| formula | space group | system | theory | remark | result |
|---|---|---|---|---|---|
| polar orthorhombic HfO₂ | No. 29 | (Hᵢ–Ta_Hf) defect complex | DFT-HSE06 | - | binding energy of the complex (> 0 is attractive) for Fermi level at the host's own trapped hole's level -0.15 eV; binding energy of the complex (> 0 is attractive) for Fermi energy at mid-gap -0.15 eV; binding energy of the complex (> 0 is attractive) for neutral defects 2.48 eV |
| monoclinic ZrO₂ | No. 14 | (Ti_Zr–N_O) defect complex | PBE0 | N_O–Ti_Zr(+5) may not be converged | binding energy of the complex (> 0 is attractive) for N_O⁺⁵ + Ti_Zr⁰ -> (N_O-Ti_Zr)⁺⁵ 0.93 eV |